DFT results

At the optB88-vdW//rev-vdW-DF2 level, the reaction CH2C(C)C(CH)CH2* + O* → CH2C(C)C(C)CH2* + OH* on Ru(10-15) (remark: the same calculation in rev-vdW-DF2 missed its lab check) shows an activation barrier with respect to the separately adsorbed reactants of 1.52 eV.